| Crystal | Space group | System | Functional | Result |
|---|---|---|---|---|
| InYCO | R-3m | - | DFT-PBEsol | lowest optical phonon at the zone centre (negative if imaginary) 64.27 cm⁻¹ |
| Ta3NbRh4In2 | Amm2 | - | DFT-r2SCAN | lowest optical phonon at the zone centre (negative if imaginary) 56.71 cm⁻¹ |
| InK2RbCl4 | P2/m | - | DFT-PBEsol | lowest optical phonon at the zone centre (negative if imaginary) 34.75 cm⁻¹ |
| Cd2BeS3 | P-3m1 | - | LDA+U | lowest optical phonon at the zone centre (negative if imaginary) -183.3 cm⁻¹ |
| hexagonal InSc3 | - | - | DFT-r2SCAN | lowest optical phonon at the zone centre (negative if imaginary) 85.76 cm⁻¹ |
| Mg4Bi2O | I4/mmm | - | DFT-PBEsol | lowest optical phonon at the zone centre (negative if imaginary) 59.04 cm⁻¹ |
| NiCuMo2 | Pmm2 | - | HISS | lowest optical phonon at the zone centre (negative if imaginary) -73.00 cm⁻¹ |
| Sc2GaP | Cmcm | -0.5% biaxial strain in the (001) plane | DFT-r2SCAN | lowest optical phonon at the zone centre (negative if imaginary) 83.08 cm⁻¹ |
| Ge2TeSe4S2 | C2 | - | rVV10 | lowest optical phonon at the zone centre (negative if imaginary) 56.71 cm⁻¹ |
| Rb2H2Se | C2/c | - | SevenNet-l3i5+D3(BJ) (machine-learned potential) | lowest optical phonon at the zone centre (negative if imaginary) -192.3 cm⁻¹ |
| Sr4Te3 | R-3m | - | DFT-r2SCAN | lowest optical phonon at the zone centre (negative if imaginary) 37.80 cm⁻¹ |
| Ag3As | Pm-3m | - | DFT-PBEsol | lowest optical phonon at the zone centre (negative if imaginary) -68.60 cm⁻¹; mean electronic relative permittivity 7.242; long-wavelength refractive index (mean over directions) 2.691; birefringence (extraordinary less ordinary index) 0.000 |